1. Si (space group Fd-3m), interstitial Au at the 30° Shockley partial, Burgers vector 1/6⟨112⟩, line along ⟨110⟩, glide plane (111), core structure: glide set, with its core atoms paired along the line, one defect per 15.4 Å of line: DFT (r2SCAN) (remark: not checked against measurements) charge transition level ε(+1/0) at the dislocation core, relative to the bulk VBM 0.31 eV, charge transition level ε(0/-1) at the dislocation core, relative to the bulk VBM 0.61 eV, Fermi level above the bulk VBM at which the defect in the bulk changes between charge states +1 and 0 0.68 eV, Fermi level above the bulk VBM at which the defect in the bulk changes between charge states 0 and -1 0.70 eV
2. an O vacancy near the interface of orthorhombic HfO2(100) on amorphous SiO2, 4.5 Å into the orthorhombic HfO2 from interface 1, at a site bonded to 3 Hf, Fermi level at the VBM of orthorhombic HfO2, against O2 molecules: HISS (remark: one site in one model; not checked against measurements) formation energy (q = +1) 2.11 eV, formation energy (q = 0) 6.99 eV, formation energy (q = -1) 13.26 eV, formation energy (q = -2) 19.23 eV
3. uncovered (110) face of molybdenum, surface Mo atom (bonded to 10 Mo, and to O of the adsorbate; 0.1 Å above the adsorbate-free surface's top heavy atom; one of 2 alike) beside intact adsorbed tBuOH, coverage 0.89 × 10¹⁴ cm⁻²: r²SCAN+rVV10 d_min(Mo–Mo) 2.67 Å, maximum Mo–Mo bond length 3.18 Å, Mo–O bond length to the adsorbate 2.40 Å
4. OH-terminated anatase TiO2(001) with 4.7 terminal OH groups per nm², reaction (O)2Ti(NMe2)2* + H2O → (O)2Ti(NMe2)(OH)* + HNMe2 (co-reactant's ligand exchange; following O-H* + Ti(NMe2)4 → O-Ti(NMe2)3* + HNMe2 and then O-H* + O-Ti(NMe2)3* → (O)2Ti(NMe2)2* + HNMe2; the grafted Ti is bonded to two O of the surface), in-plane supercell area 1.28 nm²: transition-state theory on RPBE//r²SCAN+rVV10 (remark: r2SCAN+rVV10 missed its lab check on barriers; the starting fragment isn't quite the equation's) log₁₀ of the rate of crossing the barrier from the gas, per free site, in s⁻¹, at p = 1 Torr and T = 100 °C -7.0, log₁₀ of the rate of crossing the barrier from the gas, per free site, in s⁻¹, at p = 1 Torr and T = 200 °C -5.4, log₁₀ of the rate of crossing the barrier from the gas, per free site, in s⁻¹, at p = 1 Torr and T = 300 °C -4.4, log₁₀ of the rate of crossing the barrier from the gas, per free site, in s⁻¹, at p = 1 Torr and T = 400 °C -3.6
5. AlN(0001) with 0.75 F per top-layer Al atom, C atom (bonded to 3 H and In; C-In 2.11 Å) of intact adsorbed InMe3, coverage 1.00 × 10¹⁴ cm⁻²: r²SCAN on r²SCAN+rVV10 geometries (remark: the slab has an unscreened polarization field; partly dissociated, with a bond stretched by over 18%; at best metastable, as a reacted form is lower; a bond of the surface opens) net Bader charge of the carbon atom in the ground state -0.38 e, Q_Bader of C (final state, incl. core-hole charge) -1.21 e, Bader electron gain ΔN of the adsorbate in response to core ionization (overestimates the transferred charge) 0.13
6. the aqueous equilibrium [Hg(C3H3O4)(H2O)4]⁺ ⇌ [Hg(C3H3O4)(OH)(H2O)2] + H2O + H⁺, ligand, in any protonation state: malonate: LC-ωPBE-D3(BJ)/SMD//B3LYP-D4 with no outer waters and a literature proton hydration energy (remark: the same calculation in ωB97M-V/SMD missed its lab check; the method's mean absolute error on like measurements is 4.1 log units) acidity constant pK_a at 25 °C -1.1
7. 4H-SiC(000-1) surface with every top C atom bearing one H, once 2.0 HF/nm² have been adsorbed, 0.98 nm² slab cell: RPBE//r²SCAN+rVV10 (remark: a rebuilt layer, which a real surface needn't reach; on the hexagonally stacked one of this polytype's two terraces; r2SCAN+rVV10 missed its lab check on level shifts) vacuum level shift relative to the unmodified surface, referenced to the electrostatic potential deep in the slab 0.98 eV
8. the reaction O2* → 2 O* on Ru(0001) precovered with 5.9 CH3 per nm², 1.02 nm² cell: r²SCAN+rVV10//rev-vdW-DF2 (remark: not checked against measurements; an adsorbed state may be short-lived) energy change of the surface reaction, each species adsorbed on its own -3.50 eV
9. amorphous In-Ga-Zn-O (In:Ga:Zn = 1:2:1), Ga atom (bonded to 4 O; 3.64 Å from the defect) at an O vacancy holding two H (charge +2; as one H on metal and a hydroxyl; the missing O was bonded to 2 Ga and 1 Zn; nearest metals Ga at 1.6 Å, Zn at 2.7 Å, Ga at 2.8 Å, Ga at 2.8 Å and Ga at 3.1 Å): HSE06 on r²SCAN geometries (remark: such values missed their lab check; a learned potential made the glass; the sign means little, as η is near 1) ⁷¹Ga quadrupole coupling constant (C_Q) -19.6 MHz
10. amorphous In-Ga-O with In:Ga = 2:1, O atom (bonded to 1 In and 2 Ga; 3.51 Å from the defect) at an O vacancy (charge +2; the missing O was bonded to 3 In; nearest metals In at 2.2 Å, In at 2.3 Å, In at 2.5 Å, In at 3.4 Å and In at 3.4 Å): LAK on r²SCAN geometries (remark: such values missed their lab check; a learned potential made the glass; the sign means little, as η is near 1) ¹⁷O quadrupole coupling C_Q (eQV_zz/h) -4.40 MHz
11. rearranged form of bare monoclinic HfO2(001), then modified (O replaced by 2 Cl: 2.8 per nm²), recoil ejection of HfCl from the surface, kick along the outward normal to the group HfCl as a whole with ligands that it shared with its neighbours, which has 4 Hf-O, 1 Hf-Cl and 1 Cl-Hf bonds to the surface and whose Hf lies 3.39 Å below the highest atom, 1.06 nm² cell at 0 K, one trajectory after a recoil of 17.78 eV, the departing fragment being the kicked atoms with any ligands that hung on them, less any that have broken away: r²SCAN molecular dynamics (remark: may be off, as the trajectory didn't conserve energy well) spin moment integrated in the departing fragment's atomic spheres at 14.46 fs 0.00 μB, spin moment integrated in the departing fragment's atomic spheres at 27.07 fs 0.00 μB, spin moment integrated in the departing fragment's atomic spheres at 44.39 fs 0.00 μB, spin moment integrated in the departing fragment's atomic spheres at 65.39 fs 0.00 μB, spin moment integrated in the departing fragment's atomic spheres at 86.39 fs 0.00 μB, spin moment integrated in the departing fragment's atomic spheres at 112.9 fs 0.00 μB
12. F-doped MgZnO2 (Pmc2₁), 6.25% F_O, 2.6×10²¹ cm⁻³, ordered alloy, periodic array of neutral dopants, site beside 2 Mg and 2 Zn, at the undoped r2SCAN lattice, site symmetry m, no spin-orbit coupling: LAK on r²SCAN geometries (remark: not checked against measurements; another form is close in energy, and other methods may prefer it) cell volume times rms matrix element of the dopant potential between conduction states separated by 0.96 Å⁻¹ and lying 1.88 eV from the band edge 29 eV Å³